Crystal; System; Functional; Remark; Result
CH4 adsorbed on amorphous SiO2 with 4.1 F per nm²; adsorbed as the whole molecule, 0.69 per square nanometre; r²SCAN+rVV10; "one small patch, and a learned potential made the glass; the surface is metastable, as it has a lower form"; "shortest nonbonded H···F distance between adsorbate H and surface F 2.53 Å; largest change in carbon-hydrogen bond length on adsorption 0.002 Å"
HNMe2 adsorbed on fluorinated α-Al2O3(0001), with 15.3 bridging F per nm²; coverage 0.73 per nm², intact; r²SCAN+rVV10; -; shortest nonbonded H···F distance between adsorbate H and surface F 2.39 Å